Simulation summary

transition-state theory on rev-vdW-DF2//r²SCAN+rVV10 gives the reaction O-H* + Ru(tmm)(CO)3 → O-Ru(CO)3(tmm·H)* (Ru(tmm)(CO)3 = tricarbonyl(trimethylenemethane)ruthenium) at a full inhibitor layer of aniline (bound by aniline + OH* → C6H6N* + H2O; 2.3 per nm²), less one molecule per cell, on hydroxylated monoclinic ZrO2(-111), with 4.5 bridging OH per nm² (1.33 nm² cell, gas at 10 Pa) (remark: not checked against measurements; other bonds change too; the product can fall back, so it assumes a further step that takes 1 s; with estimated vibrations) a log10 of the net rate per site in s⁻¹, ignoring competing reactions (150 °C) of -13.9, a log10 of the net rate per site in s⁻¹, ignoring competing reactions (250 °C) of -13.8 and a log10 of the net rate per site in s⁻¹, ignoring competing reactions (350 °C) of -13.7.
transition-state theory on r²SCAN+rVV10 predicts that the reaction Hf(OiPr)4 → C12H27HfO4* + H* (by C-H scission; Hf(OiPr)4 = tetraisopropoxohafnium) at a full inhibitor layer of butanethiol (bound by BuSH → C4H9* + S* + ½ H2; 2.7 per nm²) on clean tungsten (110) surface (1.48 nm² cell, gas at 10 Pa) (remark: not checked against measurements; an unconfirmed saddle; assumes that the H is carried off; with estimated vibrations) has a log10 of the net rate per site in s⁻¹, ignoring competing reactions (150 °C) of -10.1, a log10 of the net rate per site in s⁻¹, ignoring competing reactions (250 °C) of -9.4 and a log10 of the net rate per site in s⁻¹, ignoring competing reactions (350 °C) of -8.9.
transition-state theory on rev-vdW-DF2//r²SCAN+rVV10 predicts that the reaction Hf(NMe2)4 → Hf(NMe2)3* + NMe2* (Hf(NMe2)4 = tetrakis(dimethylamido)hafnium) at a full inhibitor layer of 1,3-dimethylimidazol-2-ylidene (bound by IMe → C5H7N2* + ½ H2; 3.8 per nm²) on clean ruthenium (0001) surface (1.57 nm² cell, gas at 10 Pa) (remark: not checked against measurements; from a constrained structure, not a true saddle; the final products' energy is unknown; with estimated vibrations) has a log10 of the net rate per site in s⁻¹, ignoring competing reactions (150 °C) of -85.6, a log10 of the net rate per site in s⁻¹, ignoring competing reactions (250 °C) of -70.6 and a log10 of the net rate per site in s⁻¹, ignoring competing reactions (350 °C) of -60.3.
transition-state theory on rev-vdW-DF2//r²SCAN+rVV10 predicts that the reaction [C5H4N]* + Ru(tmm)(CO)3 → [C5H4N]Ru(tmm)(CO)2* + CO (Ru(tmm)(CO)3 = tricarbonyl(trimethylenemethane)ruthenium) at a full inhibitor layer of pyridine (bound by pyridine → C5H4N* + ½ H2; 4.6 per nm²) on clean molybdenum (110) surface (1.54 nm² cell, gas at 10 Pa) (remark: not checked against measurements; from a constrained structure, not a true saddle; the final products' energy is unknown; with estimated vibrations) has a log10 of the net rate per site in s⁻¹, ignoring competing reactions (150 °C) of -52.0, a log10 of the net rate per site in s⁻¹, ignoring competing reactions (250 °C) of -42.6 and a log10 of the net rate per site in s⁻¹, ignoring competing reactions (350 °C) of -36.2.
transition-state theory on optB88-vdW//r²SCAN+rVV10 predicts that the reaction Hf(NO3)4 → Hf(NO3)3* + NO3* on amorphous WO3 with 4.1 OH/nm² (model of the native oxide on W) (1.46 nm² cell, gas at 10 Pa) (remark: r2SCAN+rVV10 missed its lab check on sticking probabilities; one patch of a glass that a learned potential made; the product can fall back, so it assumes a further step that takes 1 s; the saddle covers only part of the step; with estimated vibrations) has a log10 of the net rate per site in s⁻¹, ignoring competing reactions (150 °C) of -1.0, a log10 of the net rate per site in s⁻¹, ignoring competing reactions (250 °C) of -2.4, a log10 of the net rate per site in s⁻¹, ignoring competing reactions (350 °C) of -4.3 and a log10 of the net rate per site in s⁻¹, ignoring competing reactions (450 °C) of -5.7.
transition-state theory on optB88-vdW//r²SCAN+rVV10 predicts that the reaction O-H* + HfI4 → O-HfI3* + HI at a full inhibitor layer of aniline (bound by aniline + OH* → C6H6N* + H2O; 4.2 per nm²), less one molecule per cell, on non-crystalline HfO2 with 6.7 surface OH groups per square nanometer (1.19 nm² cell, gas at 10 Pa) (remark: not checked against measurements; one patch of a glass that a learned potential made; with estimated vibrations) has a log10 of the net rate per site in s⁻¹, ignoring competing reactions (150 °C) of -4.3, a log10 of the net rate per site in s⁻¹, ignoring competing reactions (250 °C) of -3.9 and a log10 of the net rate per site in s⁻¹, ignoring competing reactions (350 °C) of -3.5.
transition-state theory on rev-vdW-DF2//r²SCAN+rVV10 gives the reaction MoOCl4 → MoOCl3* + Cl* at a full inhibitor layer of butylphosphonic acid (bound by BuPO3H2 → PC4H10O3* + ½ H2; 5.6 per nm²) on clean (100) surface of TiN (1.78 nm² cell, gas at 10 Pa) (remark: not checked against measurements; a surface atom is drawn up, over an unknown barrier; each molecule is taken to wait as the bound ion; from a constrained structure, not a true saddle; its electronic state is in doubt; the adsorbed precursor is ionized, so this holds only at about one per cell; the final products' energy is unknown; with estimated vibrations) a log10 of the net rate per site in s⁻¹, ignoring competing reactions (250 °C) of -52.6, a log10 of the net rate per site in s⁻¹, ignoring competing reactions (400 °C) of -41.3 and a log10 of the net rate per site in s⁻¹, ignoring competing reactions (550 °C) of -34.1.
transition-state theory on HSE06-D3(BJ)//r²SCAN+rVV10 gives the reaction Ru(chd)(CO)2* + H2 → Ru(chd)(CO)(H2)* + CO (with the co-reactant's H-H bond parted) on amorphous Si3N4 with 4.3 NH2 and 4.3 NH per nm², carrying the product of Ru(chd)(CO)3 → Ru(chd)(CO)2* + CO (1.16 nm² cell, gas at 10 Pa) (remark: not checked against measurements; a lower path may exist; its edge-sharing tetrahedra may be unusually reactive; one patch of a glass that a learned potential made; the slab has a lower form; with estimated vibrations) a log10 of the net rate per site in s⁻¹, ignoring competing reactions (150 °C) of -15.0, a log10 of the net rate per site in s⁻¹, ignoring competing reactions (250 °C) of -11.4, a log10 of the net rate per site in s⁻¹, ignoring competing reactions (350 °C) of -8.9 and a log10 of the net rate per site in s⁻¹, ignoring competing reactions (450 °C) of -7.1.
transition-state theory on ωB97M-V//r²SCAN+rVV10 gives the reaction O-H* + HfCp2Cl2 → O-Hf(C5H5)Cl2* + CpH (HfCp2Cl2 = dichlorobis(cyclopentadienyl)hafnium) on amorphous SiO2 with 4.1 OH per nm² (1.45 nm² cell, gas at 10 Pa) (remark: r2SCAN+rVV10 missed its lab check on sticking probabilities; a higher saddle may lie on the way; includes a surface proton's move; one patch of a glass that a learned potential made; the adsorbed and transition states count from slightly different forms of the surface; the slab has a lower form; with estimated vibrations) a log10 of the net rate per site in s⁻¹, ignoring competing reactions (150 °C) of -6.0, a log10 of the net rate per site in s⁻¹, ignoring competing reactions (250 °C) of -4.5, a log10 of the net rate per site in s⁻¹, ignoring competing reactions (350 °C) of -4.3 and a log10 of the net rate per site in s⁻¹, ignoring competing reactions (450 °C) of -4.1.
transition-state theory on optB88-vdW//r²SCAN+rVV10 predicts that the reaction C2H5S* → C2H5* + S* at a full inhibitor layer of ethanethiol (bound by EtSH → C2H5S* + ½ H2; 6.1 per nm²) on bare Cu(111) (1.48 nm² cell) (remark: r2SCAN+rVV10 missed its lab check on layers' densities and losses; a higher saddle may lie on the way; a surface atom is also pulled from its site; the product can fall back, so it assumes a further step that takes 1 s; the products may lie far above their lowest places) has a log10 of the net rate per site in s⁻¹, ignoring competing reactions (150 °C) of -5.2, a log10 of the net rate per site in s⁻¹, ignoring competing reactions (250 °C) of -4.2, a log10 of the net rate per site in s⁻¹, ignoring competing reactions (350 °C) of -3.5 and a log10 of the net rate per site in s⁻¹, ignoring competing reactions (450 °C) of -3.1.
transition-state theory on rev-vdW-DF2//r²SCAN+rVV10 gives the reaction O-H* + MoO2Cl2 → O-MoO2Cl* + HCl on Si(100)-(2×1), with one OH and one H on each dimer, and every OH on the same side of the row (1.18 nm² cell, gas at 10 Pa) (remark: this method missed its lab check on sticking probabilities) a log10 of the net rate per site in s⁻¹, ignoring competing reactions (150 °C) of 0.9, a log10 of the net rate per site in s⁻¹, ignoring competing reactions (250 °C) of 0.5, a log10 of the net rate per site in s⁻¹, ignoring competing reactions (350 °C) of 0.3 and a log10 of the net rate per site in s⁻¹, ignoring competing reactions (450 °C) of 0.1.
transition-state theory on HSE06-D3(BJ)//r²SCAN+rVV10 gives the reaction O-[C3H9Si]* + Hf(NMe2)4 → O-Hf(NMe2)3* + [C3H9Si]NMe2 (Hf(NMe2)4 = tetrakis(dimethylamido)hafnium) at a full inhibitor layer of (dimethylamino)trimethylsilane (bound by SiMe3(NMe2) + H* → SiC3H9* + C2H7N; 2.7 per nm²), less one molecule per cell, on non-crystalline Al2O3 with 7.2 surface OH groups per square nanometer (1.11 nm² cell, gas at 10 Pa) (remark: not checked against measurements; one patch of a glass that a learned potential made; the slab has a lower form; with estimated vibrations) a log10 of the net rate per site in s⁻¹, ignoring competing reactions (150 °C) of -9.7, a log10 of the net rate per site in s⁻¹, ignoring competing reactions (250 °C) of -9.1 and a log10 of the net rate per site in s⁻¹, ignoring competing reactions (350 °C) of -8.7.